DFT results

crystal, system, functional, remark, zero-point correction to the activation barrier (from the adsorbed state) [eV], zero-point correction to the transition-state energy (relative to the separated reactants) [eV], zero-point correction to the adsorption energy before reaction [eV], zero-point correction to the reaction energy (from the separated reactants to the product) [eV]
low-cristobalite SiO₂(101) with 4.9 NH₂ per square nanometre, "etch step (*O)3Si(NH2) + H2O(g) → (*O)2Si(NH2)(OH) + *OH (H2O breaking the Si-O back bond), lateral cell size: 1.63 nm²", r2SCAN+rVV10, "the surface is metastable, as it has a lower form", -0.09, 0.00, 0.08, 0.10